Task: estimate the transition-state theory on rev-vdW-DF2//r2SCAN+rVV10 result for the reaction Mo(NtBu)2(NMe2)2 → Mo(NtBu)(NMe2)2* + NtBu* (Mo(NtBu)2(NMe2)2 = bis(tert-butylimido)bis(dimethylamido)molybdenum) at a full inhibitor layer of butylphosphonic acid (bound by BuPO3H2 → PC4H10O3* + ½ H2; 5.4 per nm²), less one molecule per cell, on W(110) (clean surface) (in-plane cell area 1.48 nm², pressure of the gas 10 Pa) (remark: not checked against measurements; a surface atom is drawn up, over an unknown barrier; from a constrained structure, not a true saddle; the final products' energy is unknown; the reference layer relaxed to a lower form; the top may be a constrained point on the way into the layer; with estimated vibrations).
Answer: log10(net TOF / s⁻¹) at 150 °C, without competing reactions -110.4, log10(net TOF / s⁻¹) at 250 °C, without competing reactions -90.6 and log10(net TOF / s⁻¹) at 350 °C, without competing reactions -77.1

Task: estimate the transition-state theory on r2SCAN+rVV10 result for the reaction O-H* + MoO2Br2 → O-MoO2Br* + HBr at a full inhibitor layer of (dimethylamino)trimethylsilane (bound by SiMe3(NMe2) + H* → SiC3H9* + C2H7N; 2.8 per nm²), less one molecule per cell, on a-SiO2 (4.1 OH/nm²) (in-plane cell area 1.45 nm², pressure of the gas 10 Pa) (remark: not checked against measurements; one patch of a glass that a learned potential made; the slab has a lower form; with estimated vibrations).
Answer: log10(net TOF / s⁻¹) at 250 °C, without competing reactions -2.6, log10(net TOF / s⁻¹) at 400 °C, without competing reactions -2.2 and log10(net TOF / s⁻¹) at 550 °C, without competing reactions -1.8